* rhombohedral BiFeO₃ (space group R3c, No. 161): DFT-r2SCAN lowest optical phonon at the zone centre (negative if imaginary) 81.23 cm⁻¹
* AlV₂ (space group Cmcm, No. 63), P = 6 GPa: DFT-HSE06 lowest optical phonon at the zone centre (negative if imaginary) -83.49 cm⁻¹
* LuTaO4 (space group C2/m): DFT-r2SCAN lowest optical phonon at the zone centre (negative if imaginary) 54.28 cm⁻¹, mean lattice thermal conductivity at 300 K 7.920 W/(m K), mean lattice thermal conductivity at 300 K with a single isotope of each element 7.924 W/(m K)
* α-OSn (space group P4/nmm, No. 129): rVV10 lowest optical phonon at the zone centre (negative if imaginary) 107.8 cm⁻¹